[r²SCAN] a (20-23) grain boundary in Ru with S in hole 1 and O in hole 2 and O for its tight atom: segregation energy per defect = -1.88 eV, boundary energy = -1.24 J/m², excess volume = 1.04 Å
[PET-MAD (a learned potential)] Σ19(116) grain boundary in Mo with S at interstitial site 1, O at interstitial site 2 and substitutional O at the tight site: segregation energy per defect = -2.29 eV, excess volume = 1.11 Å
[r2SCAN (VASP, relaxed)] aluminum dopant replacing silicon at site 1 of atomic plane 2 (coordinated by 4 Si) at the interface between silicon and amorphous Mo0.33Si0.67, sample 1: segregation energy from the bulk = -0.73 eV, shift of the electron barrier = 0.257 eV, volume added by the dopant = 2.04 Å³
[a tunnelling model on r2SCAN (our DFT code, unrelaxed)] boron dopant replacing silicon at site 1 of atomic plane 3 (coordinated by 4 Si) at the interface between silicon and amorphous Ti0.50Si0.50, sample 17: log10 of the contact resistivity in Ω cm² = -9.32
[HSE06 with spin–orbit coupling] interstitial B in the amorphous film of an a-Co0.50Si0.50/Si contact (site 1, 1 Co and 3 Si neighbors, sample 1): segregation energy from the bulk = -1.12 eV, shift of the electron barrier = 0.00886 eV
[PET-MAD (a learned potential)] single O hop via Si⁰-Si²⁺-O (Si(001)/SiO2 interface, model B, entry #33, r(Si-Si) = 2.37 Å, θ(Si-O-Si) = 143°, strain ε = +5.0%): energy change in the hop = 5.18 eV, migration barrier = 5.18 eV
[the mean of r2SCAN and BEEF-vdW] O/Co(1 ML)/Re(0001) (ε = -3%) (remark: may be unconverged): change in work function at 1/4 ML = 0.75 eV
[LDA (CP2K, on a learned potential's structure)] a Σ27(115) grain boundary in Cu with S in hole 1: specific resistance = 0.6236 fΩ m²
[PET-MAD (a learned potential)] Σ13(510) boundary in molybdenum with carbon occupying interstice 1 and sulfur replacing the host atom at the loose site: segregation energy per defect = -1.42 eV, boundary energy = -0.115 J/m², excess volume = 1.07 Å
[BEEF-vdW (Quantum ESPRESSO)] oxygen on a monolayer of Ni on Ru(0001): O adsorption energy at 1/4 ML = -2.47 eV, O adsorption energy from 1/4 to 1/2 ML = -1.60 eV, O adsorption energy from 1/2 to 1 ML = -0.501 eV, change in work function at 1/4 ML = 0.75 eV, upright O vibration at 1/4 ML = 393 cm⁻¹
[PET-MAD (a learned potential)] Σ5(310) GB of W (2-fold cell) interstitially co-doped with C at position 1 and H at position 2: segregation energy per defect = -1.80 eV, excess volume = 0.447 Å
[LDA (CP2K, on a learned potential's structure)] Mo Σ13(320) grain boundary: specific resistance = 0.714 fΩ m²
[r2SCAN (VASP, relaxed, k points: 4, spin orbit: False)] substitutional In on Si site 1 (1 Ge and 3 Si neighbors) in layer 3 of the a-Ni0.50(Si,Ge)0.50/Si0.5Ge0.5 interface (sample 3): segregation energy from the bulk = -0.164 eV, shift of the electron barrier = 0.188 eV, volume added by the dopant = 8.83 Å³
[HSE06 (VASP, on relaxed structures)] O hopping along Si³⁺-AlH(for O)-Ge(for Si³⁺) at a Si(110)/SiO2 interface, model D (across 13: Si-O-Si 137°): formation energy relative to the atom in crystalline Si = -2.15 eV, energy change in the hop = 1.61 eV
[r²SCAN] antimony dopant replacing silicon at site 3 of atomic plane 3 (coordinated by 4 Si) at the interface between silicon and amorphous Ni0.50Si0.50, sample 4: volume added by the dopant = 8.53 Å³, energy left once the dopant is taken out = 0.00079 eV, volume change left once the dopant is taken out, in size = 0.060 Å³
[PET-MAD (a learned potential)] N hopping along Si²⁺-O-Si⁴⁺ at a Si(001)/SiO2 interface, model A (across 27: Si-O-Si 161°) with charge +1: formation energy relative to the atom in crystalline Si and a host with the same charge = 2.76 eV, migration barrier = 0.535 eV
[PET-MAD (a learned potential)] rubidium hopping along O-Si⁴⁺-O at the -2.4%-strained Si(111)/SiO2 interface (model A, around site 7, Si-O-Si bond angles of 131° and 127°): formation energy relative to the atom in crystalline Si = -6.46 eV, energy change in the hop = -0.0488 eV
[CCSD(T) at the basis limit] H2FSi–OCF3: Si-O bond energy = 5.799 eV, reaction energy with an F atom = -1.150 eV, reaction energy with a CF radical = -2.403 eV
[PET-MAD (a learned potential)] Σ3(111) iridium grain boundary with oxygen segregated to interstitial site 2: segregation energy per defect = -1.57 eV, boundary energy = -3.87 J/m², excess volume = 1.24 Å
[PET-MAD (a learned potential)] O/Be(0001) (ε = +4.5%): O adsorption energy at 1/4 ML = -4.84 eV, O adsorption energy from 1/4 to 1/2 ML = -5.31 eV, O adsorption energy from 1/2 to 1 ML = -5.20 eV, upright O vibration at 1/4 ML = 379 cm⁻¹
[LDA (SIESTA, unrelaxed, basis: double-ζ polarised, transmission mesh ang: 100)] Ru (10-13) grain boundary with C at interstitial sites 1 and 3 and O at interstitial site 2: specific resistance = 0.7073 fΩ m²
[LDA (CP2K, on a learned potential's structure)] C-doped Mo Σ5(310) GB (interstitial site 1): specific resistance = 1.661 fΩ m²
[HSE06] P migration along Si³⁺-O-Si⁴⁺ at the Si(110)/SiO2 interface under +4.4% strain (model A, across site 19, Si-O-Si angle 143°): energy change in the hop = 0.044 eV, migration barrier = 1.11 eV
[r2SCAN (VASP, relaxed, force limit: 0.01)] S-on-Si substitution with 7 Ti and 1 Si neighbours in the film of the a-Ti0.50Si0.50-on-Si contact (site 3, sample 7): segregation energy from the bulk = -2.35 eV, shift of the electron barrier = -0.0076 eV, volume added by the dopant = -0.0390 Å³
[PET-MAD (a learned potential)] 2-fold supercell of the Σ11(113) copper boundary with Si solute occupying the compressed lattice site: segregation energy per defect = -0.0107 eV, boundary energy = 0.339 J/m², excess volume = 0.708 Å
[a tunnelling model on HSE06 with spin–orbit coupling] As-on-Ge defect in atomic layer 1 (site 2, next to 2 Ge and 2 Si atoms) of the Si0.5Ge0.5/amorphous Ti0.50(Si,Ge)0.50 junction, sample 7: log10 of the contact resistivity in Ω cm² = -9.29
[r²SCAN] a Σ11(113) grain boundary in Rh with B in hole 1 and H in hole 2: segregation energy per defect = -0.41 eV, boundary energy = -0.594 J/m², excess volume = 0.661 Å, specific resistance = 0.4143 fΩ m²
[r²SCAN] Ga for Ge in plane 1 (site 1, with 1 Ti and 4 Ge as neighbours) at a contact of amorphous Ti0.50Ge0.50 on Ge, sample 1: volume added by the dopant = -2.11 Å³, energy left once the dopant is taken out = 5e-05 eV, volume change left once the dopant is taken out, in size = 0.27 Å³
[r2SCAN (VASP, relaxed, spin orbit: False)] Sb-on-Ge defect in atomic layer 4 (site 3, next to 1 Ge and 3 Si atoms) of the Si0.5Ge0.5/amorphous Ti0.50(Si,Ge)0.50 junction, sample 8: segregation energy from the bulk = -0.459 eV, shift of the electron barrier = -0.739 eV, volume added by the dopant = 6.93 Å³
[r2SCAN (VASP, relaxed)] aluminum dopant replacing silicon at site 3 of atomic plane 2 (coordinated by 4 Si) at the interface between silicon and amorphous Ti0.50Si0.50, wide sample 6: segregation energy from the bulk = -1.03 eV, shift of the electron barrier = 0.164 eV, volume added by the dopant = 2.98 Å³
[the mean of r2SCAN and BEEF-vdW] oxygen on Ru(0001), after 30 L of O2 at 400 K: adsorption energy of the last O atoms = -1.92 eV, mean O adsorption energy = -2.39 eV
[r²SCAN] indium dopant replacing silicon at site 1 of atomic plane 3 (coordinated by 4 Si) at the interface between silicon and amorphous Ti0.33Si0.67, sample 4: volume added by the dopant = 6.37 Å³, energy left once the dopant is taken out = 0.0016 eV, volume change left once the dopant is taken out, in size = 0.16 Å³